First-principles data

Q: What does harmonic transition-state theory on rev-vdW-DF2 give for the surface step Ru(CH2CHCH2)* + O* → Ru* + CH2CHCH2O* on a Ru(0001) surface (remark: this method missed its lab check on barriers; the saddle is only one stage's, and another may be higher; DFT didn't follow the whole path)?
A: The log10 of the forward rate constant in s⁻¹ (200 °C, per site at unit coverages) is -10.2, the log10 of the forward rate constant in s⁻¹ (300 °C, per site at unit coverages) is -6.2, the log10 of the forward rate constant in s⁻¹ (400 °C, per site at unit coverages) is -3.5 and the log10 of the backward rate constant in s⁻¹ (300 °C, per site at unit coverages) is 2.8.

Q: What does transition-state theory on RPBE with r²SCAN+rVV10's prefactor give for a lone Cu adatom on the Sn-alloyed Mo(110) surface, with Sn in 25% of top-layer sites (remark: not checked against measurements; the added element's arrangement is assumed)?
A: The rate per path of hopping in the easiest direction (25 °C) is 880 s⁻¹, the rate per path of hopping in the easiest direction (100 °C) is 72000 s⁻¹, the rate per path of hopping in the easiest direction (250 °C) is 1.1e+07 s⁻¹ and the rate per path of hopping in the easiest direction (400 °C) is 1.8e+08 s⁻¹.

Q: What does r²SCAN on rescaled RPBE geometries give for the neutral vacancy in cubic Ni (Fm-3m) (ferromagnetic) (remark: not checked against measurements; this functional tends to overestimate metals' moments)?
A: The defect formation energy is 1.5 eV.
In experiments on Ni (Fm-3m), the vacancy formation energy is 1.54 eV (positron lifetime).

Task: estimate the optB88-vdW//rev-vdW-DF2 result for SiH* dissociation to H* and Si* on the Si-terminated (112) surface of tetragonal MoSi2 (remark: not checked against measurements; the surface itself rearranges).
Answer: reaction energy (each species adsorbed separately) -0.42 eV

Task: estimate the RPBE//rev-vdW-DF2 result for Al(C2H5)F2 adsorbed on the (110) facet of Al3Ti with Al as the terminating layer (remark: the same calculation in rev-vdW-DF2 missed its lab check on binding energies).
Answer: harmonic free energy of adsorption at 10 Pa (200 °C) 0.23 eV, harmonic free energy of adsorption at 10 Pa (300 °C) 0.51 eV and harmonic free energy of adsorption at 10 Pa (400 °C) 0.79 eV

Q: What does r²SCAN+rVV10 give for atomic Cl adsorbed on α-cristobalite SiO2(101) with 4.9 NH2 per nm² (coverage 0.61 per nm²) (remark: the surface is metastable, as it has a lower form)?
A: The net Bader charge on the adsorbate is -0.39 e, the vacuum level shift on adsorption is 0.52 eV and the magnitude of the adsorbate's Hirshfeld spin moment is 0.57 μB.

Q: What does LAK on r²SCAN geometries give for an O atom (bonded to 2 In, 1 Ga and 1 Zn at 1.89 to 2.64 Å) in amorphous indium gallium zinc oxide with an atomic ratio of In:Ga:Zn = 1:2:1 (defect-free, quenched sample 4) (remark: such values missed their lab check; a learned potential made the glass)?
A: The quadrupole coupling C_Q of ¹⁷O is 4.78 MHz.

Q: What does HSE06-D3(BJ)//r²SCAN+rVV10 give for the reaction O-[C8H11O2Si]* + Hf(NMe2)4 → O-Hf(NMe2)3* + [C8H11O2Si]NMe2* (Hf(NMe2)4 = tetrakis(dimethylamido)hafnium) at a full inhibitor layer of trimethoxy(phenyl)silane (bound by SiPh(OMe)3 + H* → SiC8H11O2* + CH4O; 2.5 per nm²), less one molecule per cell, on amorphous HfO2 with 6.7 OH per nm² (1.19 nm² cell) (remark: not checked against measurements; an unconfirmed saddle; one patch of a glass that a learned potential made; the reference layer relaxed to a lower form)?
A: The transition-state energy (relative to the separated reactants) is 0.52 eV and the activation barrier (from the adsorbed state) is 1.57 eV.

Task: estimate the DFT (r2SCAN) result for an O atom (bonded to 3 In at 2.03 to 2.17 Å) in amorphous In-Ga-Zn oxide (In:Ga:Zn = 5:1:3) (defect-free, quenched sample 4) (remark: such values missed their lab check; a learned potential made the glass).
Answer: quadrupole coupling C_Q of ¹⁷O 4.63 MHz and field-gradient asymmetry η 0.74

Task: estimate the DFT (r2SCAN) result for an O atom (neighbours Ga at 1.82 Å (which has 4 O), Ga at 1.84 Å (4 O), In at 2.23 Å (6 O); 2.35 Å from the defect) at interstitial H (charge -1; as H on metal; nearest metals Ga at 1.6 Å, Zn at 2.0 Å, Ga at 2.7 Å, Ga at 2.8 Å and Zn at 3.0 Å) in a-InGaZnO4 (cooling rate 3 K/ps) (remark: such values missed their lab check; a learned potential made the glass; usually not the lowest form at this charge).
Answer: quadrupole coupling C_Q of ¹⁷O 4.37 MHz and field-gradient asymmetry η 0.61

Task: estimate the B2GP-PLYP-D3(BJ)//ωB97X-D3(BJ) result for the gas-phase dissociative electron attachment e⁻ + AlMe2(NEtMe) → AlMe(NEtMe)⁻ + CH3 (remark: not checked against measurements).
Answer: thermochemical threshold energy at 0 K 2.58 eV

Q: What does r²SCAN+rVV10 give for perovskite CaTiO3 with 1 N for O and 1 F for O in 8 formula units (lowest arrangement found, stress-free, space group P1, pseudocubic axes a ≤ b ≤ c) (remark: not checked against measurements; functionals disagree on how polar it is; the cell is polar, so this may be a frozen ferroelectric's response; includes local shifts around the defects)?
A: The ionic polarization from formal charges is 5.7 μC/cm².